tetragonal BaO$_{3}$Ti
functional: r²SCAN for the defects, against the other code's G0W0 band edges
p-type doping limit above the G0W0 VBM: 0.91 eV
n-type dopability limit E$_{C}$ − E$_{F}$ (E$_{C}$ from one-shot GW): -0.77 eV

BiMgO$_{3}$ [#146]
functional: r²SCAN for the defects, against the other code's G0W0 band edges
p-type doping limit above the G0W0 VBM: 0.96 eV
n-type dopability limit E$_{C}$ − E$_{F}$ (E$_{C}$ from one-shot GW): 1.41 eV

zircon-type LuO$_{4}$V
functional: r²SCAN for the defects, against the other code's G0W0 band edges
p-type doping limit above the G0W0 VBM: 1.26 eV
n-type dopability limit E$_{C}$ − E$_{F}$ (E$_{C}$ from one-shot GW): -0.55 eV

BaCa$_{2}$Ga$_{6}$O$_{12}$ [#174]
functional: r²SCAN for the defects, against the other code's G0W0 band edges
p-type doping limit above the G0W0 VBM: 3.95 eV
n-type dopability limit E$_{C}$ − E$_{F}$ (E$_{C}$ from one-shot GW): 4.52 eV

Ruddlesden–Popper O$_{7}$Sr$_{3}$Ti$_{2}$ [#139]
functional: r²SCAN+rVV10 for the defects, against the other code's G0W0 band edges
p-type doping limit above the G0W0 VBM: 1.41 eV
n-type dopability limit E$_{C}$ − E$_{F}$ (E$_{C}$ from one-shot GW): -1.21 eV

orthorhombic O$_{3}$PbZr
functional: r²SCAN for the defects, against the other code's G0W0 band edges
p-type doping limit above the G0W0 VBM: 1.17 eV

LiNO3 [R-3c, No. 167]
functional: r²SCAN+rVV10 for the defects, against the other code's G0W0 band edges
p-type doping limit above the G0W0 VBM: 3.22 eV
n-type dopability limit E$_{C}$ − E$_{F}$ (E$_{C}$ from one-shot GW): 1.64 eV

CdMg$_{2}$O$_{3}$ [#164]
functional: r²SCAN for the defects, against the other code's G0W0 band edges
p-type doping limit above the G0W0 VBM: 1.12 eV
n-type dopability limit E$_{C}$ − E$_{F}$ (E$_{C}$ from one-shot GW): 0.59 eV

fresnoite (Ba$_{2}$O$_{8}$Si$_{2}$Ti)
functional: r²SCAN for the defects, against the other code's G0W0 band edges
p-type doping limit above the G0W0 VBM: 2.75 eV

Al$_{2}$GeN$_{4}$Zn [#121]
functional: r²SCAN for the defects, against the other code's G0W0 band edges
p-type doping limit above the G0W0 VBM: 2.55 eV
n-type dopability limit E$_{C}$ − E$_{F}$ (E$_{C}$ from one-shot GW): 1.06 eV

Sr2ZnGe2O7 [P-421m]
functional: r²SCAN for the defects, against the other code's G0W0 band edges
p-type doping limit above the G0W0 VBM: 2.58 eV
n-type dopability limit E$_{C}$ − E$_{F}$ (E$_{C}$ from one-shot GW): 0.57 eV

zircon-type AsO$_{4}$Sc
functional: r²SCAN for the defects, against the other code's G0W0 band edges
p-type doping limit above the G0W0 VBM: 1.98 eV
n-type dopability limit E$_{C}$ − E$_{F}$ (E$_{C}$ from one-shot GW): 1.36 eV

Mg$_{2}$O$_{3}$Zn [#36]
functional: r²SCAN for the defects, against the other code's G0W0 band edges
p-type doping limit above the G0W0 VBM: 0.99 eV
n-type dopability limit E$_{C}$ − E$_{F}$ (E$_{C}$ from one-shot GW): -0.58 eV

AsO$_{5}$Sb [#19]
functional: r²SCAN for the defects, against the other code's G0W0 band edges
p-type doping limit above the G0W0 VBM: 2.00 eV
n-type dopability limit E$_{C}$ − E$_{F}$ (E$_{C}$ from one-shot GW): -0.86 eV

rutile O$_{2}$Sn [#136]
functional: r²SCAN for the defects, against the other code's G0W0 band edges
p-type doping limit above the G0W0 VBM: 1.01 eV
n-type dopability limit E$_{C}$ − E$_{F}$ (E$_{C}$ from one-shot GW): -2.48 eV

CsO$_{2}$Pr [#194]
functional: r²SCAN for the defects, against the other code's G0W0 band edges
p-type doping limit above the G0W0 VBM: 1.10 eV
n-type dopability limit E$_{C}$ − E$_{F}$ (E$_{C}$ from one-shot GW): 0.68 eV